Calculated properties

| Compound | Symmetry | System | Method | Remark | Formation energy [eV] |
|---|---|---|---|---|---|
| ZrCr2Al4 | I4/mmm | neutral Cr-on-Al antisite, 28-atom cell, from the pure elements | PET-OMat-S (machine-learned potential) | - | 0.97 |
| triclinic Br2 Pd1 Se6 | P-1 | V_Se^{×} center (site 2 of 3), 27-atom cell, from the pure elements | MACE-MPA-0+D3(BJ) (machine-learned potential) | - | 1.01 |
| rhombohedral ordered Cd0.875Hg0.125S0.875Se0.125 | R3m | Cu_i^{×} center, 48-atom cell, from the pure elements | r²SCAN | doubtful | 1.57 |
| LaAuN | P4/nmm | neutral Au vacancy, 24-atom cell, from the pure elements | PET-OMAD-S (machine-learned potential) | - | 0.51 |
| rhombohedral S2 Sc3 | R-3m | Ar_i^{×} center, 35-atom cell, Sc-rich | GGA-PBEsol | - | 3.57 |
| orthorhombic Ag1 Au12 In3 | Amm2 | In_Au^{×} center (site 2 of 6), 32-atom cell, from the pure elements | r²SCAN+SOC | doubtful: it includes the strain energy of another functional's geometry | -0.15 |
| monoclinic ordered InTe0.25Se0.375S0.375 | Pm | V_In^{×} center (site 4 of 8), 32-atom cell, from the pure elements | r²SCAN+D4 | doubtful: it includes the strain energy of another functional's geometry | 2.47 |
| orthorhombic As5 In8 N3 | Pmm2 | In_As^{×} center (site 2 of 3), 32-atom cell, from the pure elements | r²SCAN+D3(BJ) | - | 2.03 |
| trigonal Al9 Cu4 Ni2 | P-3m1 | V_Cu^{×} center (next to 8 Al and 3 Cu), 45-atom cell, from the pure elements | GGA-PBEsol | - | 0.72 |
| tetragonal B4 Ce1 Ni1 | I4/mmm | V_Ni^{×} center, 24-atom cell, from the pure elements | GGA-PBEsol | - | 2.70 |
| tetragonal Al3 La1 Si1 | I4mm | V_La^{×} center, 25-atom cell, from the pure elements | r²SCAN+rVV10 | doubtful: it includes the strain energy of another functional's geometry | 3.39 |
| trigonal Cu3 Fr1 S2 | P-3m1 | Cu_i^{×} center, 36-atom cell, from the pure elements | r²SCAN+D3(BJ)-ATM | doubtful: it includes the strain energy of another functional's geometry | 2.28 |
| rhombohedral Bi1 Cr4 Se8 | R-3m | V_Se^{×} center (site 1 of 2), 26-atom cell, from the pure elements | MACE-MPA-0 (machine-learned potential) | - | 1.41 |
| Ta3WC3 | R3m | neutral Ta vacancy (site 2 of 3), 28-atom cell, from the pure elements | r²SCAN | - | 3.97 |
| Cd3Zn4Te7 | P1 | neutral Te vacancy (site 2 of 7), 42-atom cell, from the pure elements | r²SCAN+SOC | doubtful: it includes the strain energy of another functional's geometry | 2.80 |
| ZnN6 | C2 | neutral N vacancy (site 8 of 8), 42-atom cell, Zn-rich | GGA-PBEsol | - | 0.76 |
| tetragonal Al2 Cu1 Pd1 | P4/mmm | V_Pd^{×} center, 32-atom cell, from the pure elements | SevenNet-0 (machine-learned potential) | doubtful: it relaxed to a cell whose proportions differ from the given one's by over 8% | 1.66 |
| Sr4SnO6 | R-3c | neutral H interstitial, 44-atom cell, from the pure elements | GGA-PBEsol | - | 1.51 |
| trigonal Pt2 Rh1 Ru3 | P3m1 | V_Rh^{×} center, 54-atom cell, from the pure elements | r²SCAN | - | 1.76 |
| cubic Hf1 W1 Zn4 | F-43m | Hf_Zn^{×} center, 24-atom cell, from the pure elements | LAK | doubtful: it includes the strain energy of another functional's geometry | 1.60 |
| monoclinic Al2 Cu9 Sc1 | C2/m | V_Cu^{×} center (6-fold site), 36-atom cell, from the pure elements | SevenNet-l3i5 (machine-learned potential) | - | 0.19 |
| tetragonal Ag2 Ca1 Ga2 | P4/nmm | V_Ga^{×} center (4-fold site), 30-atom cell, from the pure elements | SOGGA | doubtful: it includes the strain energy of another functional's geometry | 1.26 |
| rhombohedral Pt1 S7 Sn3 Te1 | R3m | V_S^{×} center (site 2 of 3), 24-atom cell, from the pure elements | TM | doubtful: it includes the strain energy of another functional's geometry | 1.71 |
| V9W4 | R-3m | neutral V vacancy (6-fold site), 52-atom cell, V-rich | r²SCAN | - | 2.41 |